Calculated properties

## MoO2 (Fd-3m)
r2SCAN+D3(BJ) results
D(E) averaged from about 0.4 eV below to about 0.4 eV above E_F: 0.623 states/eV per atom

## ordered ZrS1.5Se0.5, 2D form, +0.8% in-plane biaxial strain
HSE06 hybrid DFT results
calculated VBM–CBM gap: 1.80 eV

## YRu3SnSi (P-6m2)
GGA-PBEsol results
D(E) averaged from about 0.2 eV below to about 0.2 eV above E_F: 0.967 states/eV per atom
spin polarization near E_F: -7.47 %
max. atomic spin moment m_s: 0.106 Bohr magnetons

## Pt4S3Se3Te2 (Pm)
PBE+D3(BJ) results
calculated VBM–CBM gap: 0.00 eV